Ge2SSe3 (P3m1)
functional: PBE+D3(BJ)
calculated band gap: 0.0 eV

Y2TaNbO8 (C222), +2.4% uniaxial strain along [001], other dimensions held
functional: DFT-PBE
remark: doubtful
hole mass (harmonic mean over directions): 2.921 m_e

InGaS2 (P-6m2), at 1 GPa
functional: DFT-HSE06
calculated smallest direct gap: 1.960 eV

Mg2InGa3O8 (R-3m), -0.8% biaxial strain in the (0001) plane
functional: DFT-PBEsol
lattice constant a: 5.928 Å
lattice constant c: 15.07 Å
density: 5.436 g/cm³
mean distance to the nearest neighbour: 1.996 Å
shortest distance from Ga to its first shell of neighbours: 1.996 Å
longest distance from Ga to its first shell of neighbours: 2.041 Å